Calculations on orthorhombic perovskite LaInO$_3$ with DD-r2SCANH with spin-orbit coupling yield a bandgap difference (lowest direct − fundamental, DD-r2SCANH) of 0.00 eV.
Calculations on Ge in P43212 with r2SCAN meta-GGA yield a theoretical band gap E$_g$ of 0.7 eV.
Calculations on MgBeSi$_2$As$_4$ in I$\bar{4}$ with r2SCANh yield a formation energy from the elements of -0.3 eV/atom.
Calculations on LiZn$_2$AlSe$_4$ in I$\bar{4}$2m with HSE06 hybrid DFT yield a theoretical band gap E$_g$ of 3.1 eV.
With r2SCAN meta-GGA, we obtain for Mg$_3$Pd in P6$_3$/mmc a width of the spectral range with hyperbolic behavior of 0.00 eV, a C* of 3.7, a lightness index L* of 84, an a* (redness/greenness) of 3, a colour coordinate b* of 2 and a lowest principal plasma energy of 6.83 eV.
Calculations on Ba$_3$Ti$_3$O$_6$(BO$_3$)$_2$ in P$\bar{6}$2m (carriers: electrons) with HSE06 hybrid DFT yield a min[E$_{CB2}$(k) − E$_{CB1}$(k)] for k near the CBM (HSE06, up to 5 eV) of 0.45 eV.
With r2SCAN meta-GGA, we obtain for Sc$_3$P$_2$Te in Immm a mean atomic volume of 21 Å3/atom.
Calculations on ZnMoO$_4$ in P2/c (temperature: 300) with DFT (PBEsol) yield a κ$_{lat}$,c (300 K, BTE, PBEsol) of 5.22 W/(m·K).
Calculations on MgZn$_2$N$_2$ in P$\bar{3}$m1 with r2SCAN meta-GGA yield a theoretical band gap E$_g$ of 0.7 eV.
Calculations on Ag$_2$ZnSiTe$_4$ in I$\bar{4}$ with r2SCAN meta-GGA yield a mean atomic volume of 30 Å3/atom.
Calculations on the Sc$_4$Pt$_3$Al$_{16}$ (113) surface in P4/mmm with r2SCAN meta-GGA yield an electron work function of 4.1 eV.
Calculations on the SbB$_3$O$_6$ (111) surface in C2 with r2SCAN+rVV10 yield a surface energy of 0.8 J/m^2.
With HSE06 hybrid DFT, we obtain for CuGa$_5$Se$_8$ in P$\bar{4}$2m a lattice contribution to the thermal conductivity at 300 K, maximum over all directions (Boltzmann transport, HSE06) of 7.01 W/(m·K).
Calculations on Sr2CuGa in R3m with r2SCAN meta-GGA yield a r2SCAN λ⟨ω²⟩ with spin-orbit correction where applied of 51 meV² and an α²F-weighted log-average phonon energy from r2SCAN, including any correction for SOC of 9.5 meV.
Calculations on LuWO$_4$ in P2/c with r2SCAN+U+rVV10 yield a mean atomic volume of 12 Å3/atom.
With r2SCAN+rVV10, we obtain for the PbZrO$_4$ (100) surface in P2/c a surface energy of 1.6 J/m^2.